Calculated properties

Q: What does GGA-PBEsol give for Ge2 Nb3 Si2 Zr1 in Pmm2, orthorhombic (-1.6% (001) biaxial strain)?
A: The density of states within about 0.2 eV of the Fermi energy is 0.546 states/eV per atom and the average in-plane stress (σ$_{xx}$ + σ$_{yy}$)/2 (tensile > 0) is -5.608 GPa.

Q: What does LAK give for europium tin nitride (EuSnN$_{2}$) in P3m1, trigonal?
A: The density of states within about 0.2 eV of the Fermi energy is 0.598 states/eV per atom, the average band velocity magnitude at E$_{F}$ is 1.531 10⁵ m/s, the spin polarization ratio near the Fermi energy is 84.67 % and the largest single-site spin moment (m$_{max}$) is 6.213 Bohr magnetons.

Q: What does GGA-PBEsol give for hexagonal close-packed Pt (remark: doubtful)?
A: The density of states within about 0.2 eV of the Fermi energy is 1.891 states/eV per atom.

Task: estimate the GGA-PBEsol result for Mg1 P2 Si1 in R$\bar{3}$m, rhombohedral.
Answer: density of states within about 0.2 eV of the Fermi energy 0.378 states/eV per atom and average band velocity magnitude at E$_{F}$ 5.795 10⁵ m/s

Q: What does r²SCAN give for the Cu-Co-Sn compound Cu$_{2}$CoSn in Fm$\bar{3}$m, cubic (remark: doubtful)?
A: The density of states within about 0.2 eV of the Fermi energy is 0.916 states/eV per atom, the average band velocity magnitude at E$_{F}$ is 3.062 10⁵ m/s, the spin polarization ratio near the Fermi energy is -69.71 % and the largest single-site spin moment (m$_{max}$) is 1.505 Bohr magnetons.

Q: What does GGA-PBE give for the Nb-Mn-Pb compound NbMnPb in P$\bar{6}$2m, hexagonal?
A: The density of states within about 0.2 eV of the Fermi energy is 0.738 states/eV per atom, the spin polarization ratio near the Fermi energy is 3.92 % and the largest single-site spin moment (m$_{max}$) is 3.522 Bohr magnetons.

Task: estimate the LDA result for tantalum molybdenum sulfide (TaMoS$_{4}$) in Cm, monoclinic (+0.75% (100) biaxial strain).
Answer: density of states within about 0.2 eV of the Fermi energy 0.441 states/eV per atom, E$_{strained}$ − E$_{unstrained}$ 1.618 meV atom⁻¹ and average in-plane stress (σ$_{xx}$ + σ$_{yy}$)/2 (tensile > 0) 2.059 GPa

Q: What does GGA-PBE give for the Ru-Ni-Cu compound Ru$_{2}$NiCu in Cm, monoclinic (in the unit cell of Co$_{2}$NiCu)?
A: The density of states within about 0.2 eV of the Fermi energy is 0.888 states/eV per atom and the average band velocity magnitude at E$_{F}$ is 3.106 10⁵ m/s.

Q: What does r²SCAN give for the Ti-Ta-Al compound TiTaAl$_{6}$ in Cmmm, orthorhombic (+3% biaxial (010) strain at constant perpendicular cell length)?
A: The density of states within about 0.2 eV of the Fermi energy is 0.317 states/eV per atom and the average in-plane stress (σ$_{xx}$ + σ$_{yy}$)/2 (tensile > 0) is 8.737 GPa.

Q: What does GGA-PBEsol give for chromium molybdenum nitride (CrMoN$_{2}$) in P3m1, trigonal (-1% (0001) biaxial strain)?
A: The density of states within about 0.2 eV of the Fermi energy is 0.527 states/eV per atom, the E$_{strained}$ − E$_{unstrained}$ is 4.406 meV atom⁻¹ and the average in-plane stress (σ$_{xx}$ + σ$_{yy}$)/2 (tensile > 0) is -7.837 GPa.

Q: What does GGA-PBE give for the Pt-Cu-Al compound Pt$_{2}$CuAl$_{5}$ in Pm, monoclinic (+1.5% (010) biaxial strain)?
A: The density of states within about 0.2 eV of the Fermi energy is 0.297 states/eV per atom.

Q: What does WC give for SnMoN2Br2 in P-6m2 (remark: doubtful)?
A: The density of states within about 0.2 eV of the Fermi energy is 0.213 states/eV per atom and the largest single-site spin moment (m$_{max}$) is 1.105 Bohr magnetons.